Simulation summary

crystal & symmetry & system & functional & ¹¹B Fermi contact term A_iso [MHz] & A_dip(¹¹B) (A∥ = A_iso + 2A_dip) [MHz] & ¹¹B quadrupolar coupling constant CQ [MHz] & Voronoi atomic spin population ρ [electrons] \\
\hline
boron nitride & F-43m, cubic & N-on-B antisite (NB), charge +1, spin 1/2, about C3v symmetry, nucleus: B with 4 N at 1.54 to 1.57 Å, 4.22 Å from the atom with the most spin, mean of 3 alike & PBEsol on HSE06 geometries & 6.53 & 0.98 & 0.56 & 0.008 \\